Computed values

compound & space group & case & theory & remark & result \\
\hline
SrCaSi2N2 & P21/m & - & HSE06 hybrid DFT & doubtful: it includes the strain energy of another functional's geometry & heat of formation -0.72 eV atom⁻¹ \\
Li6P2Te7Se & Pm & - & GGA-PBEsol & - & mass density 4.011 g/cm3; average nearest-neighbour interatomic distance 2.489 Å; unit-cell parameter a 6.930 Å; b 8.703 Å; cell length c 7.384 Å; angle β between the conventional lattice vectors a and c 90.31 ° \\
potassium hexabromoiridate(IV) (K$_2$IrBr$_6$) & C2/m, no. 12 & (001) surface, 17.8-Å-thick slab & r2SCAN+rVV10 & doubtful: it includes the strain energy of another functional's geometry & surface energy per unit area 0.17 J m⁻² \\
YCo$_2$BGe & - & (100) film, ≈7-Å-thick layer with the outermost Co substituted by Pt, indices in the ordered crystal's lattice basis & r2SCAN meta-GGA & - & work function 4.13 eV \\
(001)-oriented Zr$_2$Ti$_2$N$_3$ surface & C2/m, no. 12 & 5.1-Å-thick slab & HSE06 hybrid DFT & - & work function 3.78 eV \\
TaV$_2$MoO$_6$ & P1, no. 1 & F$_\text{O}$ center (site 2 of 2), substituted fraction x = 1/18 & vdW-DF-C09 & doubtful & calculated ε(lowest unoccupied) − ε(highest occupied) 0.000 eV \\
RuIr$_5$Ga$_4$ & P4/mmm, no. 123 & - & GGA-PBEsol & - & c$_{33}$ 296.8 GPa; c$_{44}$ 98.29 GPa; VRH Poisson's ratio 0.341; longitudinal sound speed in the polycrystalline material 4.893 km/s; polycrystalline transverse sound velocity 2.406 km/s; Θ$_D$ (elastic) 335.4 K \\
Na3WO4Cl & P4/nmm & - & HSE06 hybrid DFT & - & calculated largest gap near E$_F$ 6.268 eV; calculated ε(lowest unoccupied) − ε(highest occupied) 6.268 eV \\